DFT results

rev-vdW-DF2 run on CHOH adsorbed on Rh(111) precovered with 6.0 CO per nm², 1.01 nm² cell finished: shortest bond from adsorbate C to surface Rh = 2.02 Å, shortest bond from adsorbate O to surface Rh = 2.30 Å, C-H bond length within the adsorbate = 1.10 Å, C-O bond length within the adsorbate = 1.41 Å, O-H bond length within the adsorbate = 0.99 Å